r²SCAN predicts that Ag6Re2O8TeS (P21) has a volume of 19.2 Å³ per atom.
r²SCAN predicts that CaCu2(BO3)2 (I-42m) has a volume of 11.4 Å³ per atom.
r2SCAN+U gives GdCu3Al4O12 (Im-3) a volume of 9.1 Å³ per atom.
r²SCAN gives In3Hf6N4 (P-6m2) a volume of 15.8 Å³ per atom.
r²SCAN predicts that Pd6B (R-3) has a volume of 14.1 Å³ per atom.
r2SCAN+rVV10 gives MgGa3As3Te (R3m) a volume of 25.0 Å³ per atom.
r2SCAN+rVV10 predicts that Mg3SiO (C2/c) has a volume of 19.1 Å³ per atom.
r²SCAN gives Cs3W2Si2N8 (P-4m2) a volume of 18.7 Å³ per atom.